formula; space group; case; theory; density of states within about 0.4 eV of the Fermi energy [states/eV per atom]
ZrMo3Se2Te6; P3m1; on the lattice of TiMo3Se2Te6; rev-vdW-DF2; 0.329